compound	symmetry	case	expt.	method	formation energy [eV per atom]
C1 In4 N3 Zr8	P$\bar{3}$m1, trigonal	-	-	r²SCAN	-1.13
Mn1 O3 Si1	C2/c, monoclinic	-	Mn1 O3 Si1 (P-1): formation enthalpy = -2.738 eV/atom (298 K)	r²SCAN	-2.60
Cl6 Rb1 Sb1	C2/c, monoclinic	-	-	r2SCAN+rVV10	-1.36
Ce2Ru3Ir3B4	P6/mmm	-	-	r²SCAN	-0.69
Hf2 N3 Ta1	C2/c, monoclinic	spin polarization neglected	-	r²SCAN	-1.59
CoAs2O6	P-31m	-	-	r2SCAN+U+rVV10	-1.44
ZnBeC$_{8}$O$_{8}$N$_{12}$H$_{20}$Cl$_{4}$	P$\bar{1}$, triclinic	-	-	HSE06+D3	-0.73
B26 Ir1 N27	Cm, monoclinic	-	-	r2SCAN+rVV10	-1.27